Simulation summary

A surface Zr atom (bonded to 6 O, and to N of the adsorbate; 0.9 Å below the adsorbate-free surface's top heavy atom; one of 2 alike) beside intact adsorbed HfCp(NMe2)3 on ZrO2(-111) (monoclinic, clean surface) (surface coverage 0.75 nm⁻²) was studied in HSE06 ΔSCF on r2SCAN+rVV10 geometries (remark: its lab check passed, but had no case like this; its calibration, in a metal, may not carry over; less sure for a transition metal in a compound), where its core-level Zr 3d5/2 binding energy (from the vacuum level of the adsorbate-free surface, calibrated to one measured line) equals 186.45 eV.
Within LAK on r2SCAN geometries, an O atom (bonded to 1 In, 1 Ga and 2 Zn; to 1 In, 1 Ga and 1 Zn without the defect; 3.62 Å from the defect) at interstitial H (charge +1; as a hydroxyl; nearest metals Ga at 2.4 Å, Zn at 2.6 Å, Ga at 2.6 Å, Ga at 3.1 Å and Zn at 3.1 Å) in non-crystalline InGaZnO4 (remark: such values missed their lab check; a learned potential made the glass) is found to have a quadrupole coupling C_Q of ¹⁷O of -2.96 MHz.
Within DFT-r2SCAN, an O atom (bonded to 3 In and 1 Zn; 2.56 Å from the defect) at interstitial H (charge -1; as H on metal; nearest metals Zn at 1.6 Å, In at 2.3 Å, In at 2.5 Å, Zn at 2.8 Å and In at 3.1 Å) in amorphous In-Zn oxide (In:Zn = 1:2) (remark: such values missed their lab check; a learned potential made the glass; the structure isn't a minimum in HSE06; usually not the lowest form at this charge; includes a lasting rearrangement of the glass) is found to have a quadrupole coupling C_Q of ¹⁷O of 3.53 MHz and a field-gradient asymmetry η of 0.15.
Within DD-r2SCAN, Mn on La's site in hexagonal La2O3 (space group P-3m1) (in its lowest form at each charge) (remark: the supercell may bias an open shell's anisotropy; not checked against measurements) is found to have a slope of the formation energy with tensile biaxial strain in the (001) plane (charge +2, Fermi level at the valence band top) of 204 meV/% and a slope of the formation energy with tensile strain under uniaxial stress along [100] (charge +2, Fermi level at the valence band top) of 39 meV/%.
Within rev-vdW-DF2, the reaction CH3CHCH* → CH3CCH* + H* on Si-terminated tetragonal MoSi2(112) (remark: the surface itself rearranges; the saddle is mainly another motion than the bond's breaking) is found to have a C-H distance in the transition state (breaking bond) of 1.15 Å, a magnitude of the transition state's imaginary frequency (rigid slab) of 137 cm-1, a net Bader charge on the adsorbate in the transition state of -1.53 e and a zero-point correction to the forward barrier of -0.04 eV.
Within r2SCAN+rVV10//rev-vdW-DF2, SiCl2I2 adsorbed on Ru/Si-terminated CsCl-type RuSi(110) (remark: the same calculation in rev-vdW-DF2 missed its lab check; some starts fell apart, so it may be short-lived) is found to have an adsorption energy (negative if bound) of -1.16 eV and a formation energy (against HCl(g), SiH4(g), HI(g) and H2(g)) of -4.15 eV.
Within DFT-PBEsol, Ga migration by the vacancy mechanism in alpha-Al2O3 (space group R-3c) (path: the lowest for long-range travel, on Al's site, paired with a vacancy of Al, charge -3) (remark: a rival form or path lies close; not checked against measurements) is found to have a lowest principal value of the saddle's elastic dipole less the ground state's orientation average (positive if it expands the crystal) of -1.5 eV, a middle principal value of the saddle's elastic dipole less the ground state's orientation average (positive if it expands the crystal) of 5.7 eV and a highest principal value of the saddle's elastic dipole less the ground state's orientation average (positive if it expands the crystal) of 19.0 eV.
Ir at an interstitial site (Ir_i) in baddeleyite-type HfO2 (net spin moment: 1 μB for charge +4, 0 μB for charge +3) was studied in DFT-HSE06 (remark: an unsure charge correction; the host also self-traps holes; such barriers missed their lab check, and real ones can be far lower), where its classical capture barrier from the configuration-coordinate curves (hole capture at charge +3) equals 0.00 eV and its Marcus capture barrier (hole capture at charge +3) equals 0.00 eV.